Q: What does TASK on r2SCAN+rVV10 geometries give for 2H-WS₂:Mn (P63/mmc, [Mn] = 7.7×10²⁰ cm⁻³, 4.17% of W sites) (bulk layered material, dopants in the neutral charge state, periodically repeated, pristine-host r2SCAN+rVV10 cell, C2v (mm2) point symmetry at the dopant site, without SOC) (remark: not checked against measurements; another form is close in energy, and other methods may prefer it; the valence band edge is ill-defined)?
A: The calculated band center of the majority-spin Mn d states within the gap relative to E_VBM is 0.61 eV, the calculated bottom edge of the Mn d level (majority spin) in the gap relative to the VBM is 0.50 eV, the calculated maximum energy of the majority-spin Mn d-derived gap states above the VBM is 0.69 eV, the filling of the majority-spin manganese d level in the gap is 0.0 % and the Mn contribution to the Mn d level within the band gap, majority-spin channel is 43 %.